DFT results

Formula, System, Functional, Remark, Excess stress per face along the cell's 5.27 Å edge (positive if tensile) [N/m], Excess stress per face perpendicular to the cell's 5.27 Å edge (positive if tensile) [N/m], Magnitude of the shear excess stress per face along the cell's 5.27 Å edge [N/m]
a free-standing (011) film of 8 cation layers cut from polar orthorhombic (Pca21) ZrO2, "polar axis c, 1×2 cell, with 1 × (F⁻ added on the positive face and O replaced by F on the negative face) per 76 Å² cell", r2SCAN+rVV10, not checked against measurements; includes the effect of the field from its faces' net charge; it may have no barrier to the lower form; only metastable, -0.48, 3.23, 1.02